{"formula": "CHN₅O₃", "sg": "Cc", "xc": "r2SCAN+rVV10", "electron mass 17° off the a-axis [m_0]": 11, "conduction-band effective mass along b [m_0]": 12, "m_e* at 17° from the ab-plane normal [m_0]": 27}
{"formula": "FrP₂IO₈", "sg": "C2/m", "xc": "r2SCAN", "conduction-band effective mass along b [m_0]": 0.38, "electron mass 12° off the a-axis [m_0]": 16}
{"formula": "Tl₂Ge₂S₅", "sg": "C2/c", "xc": "r2SCAN+rVV10", "electron mass 4° off the a-axis [m_0]": 0.77, "conduction-band effective mass along b [m_0]": 0.82, "m_e* at 4° from the ab-plane normal [m_0]": 5.2}
{"formula": "AgCrZrSe4", "sg": "Imma", "xc": "r2SCAN", "conduction-band effective mass along b [m_0]": 0.34, "electron effective mass along a [m_0]": 0.38, "electron effective mass along [001] [m_0]": 0.86}
{"formula": "CdRbCs₂F₅", "sg": "Immm", "xc": "r2SCAN", "electron effective mass along a [m_0]": 0.47, "electron effective mass along [001] [m_0]": 0.49, "conduction-band effective mass along b [m_0]": 0.50}
{"formula": "TiCa₂Na₄P₄", "sg": "Cc", "xc": "r2SCAN", "electron effective mass at 21° from [101] [m_0]": 0.60, "electron effective mass perpendicular to that direction [m_0]": 1.1}
{"formula": "MgCaCs₂Sb₂", "sg": "P-4m2", "xc": "r2SCAN+rVV10", "ab-plane effective electron mass [m_0]": 0.22, "electron effective mass along [001] [m_0]": 0.45}
{"formula": "Al₂MgCa₄Si₃O₁₄", "sg": "P1", "xc": "r2SCAN", "electron eff. mass (3° off the (100) normal) [m_0]": 0.54, "electron effective mass perpendicular to that direction [m_0]": 0.47}
{"formula": "AlAgGeS₄", "sg": "I-4", "xc": "r2SCAN", "ab-plane effective electron mass [m_0]": 1.4, "electron effective mass along [001] [m_0]": 2.3}
{"formula": "Na3Y2PuO6", "sg": "C2/m", "xc": "r2SCAN", "conduction-band effective mass along b [m_0]": 29}
{"formula": "RhAc₂K₂O₇", "sg": "R-3c", "xc": "r2SCAN", "ab-plane effective electron mass [m_0]": 3.5, "electron effective mass along [001] [m_0]": 20}
{"formula": "PbTl₃Cs₃Br₈", "sg": "R-3m", "xc": "r2SCAN+rVV10", "ab-plane effective electron mass [m_0]": 0.42, "electron effective mass along [001] [m_0]": 1.1}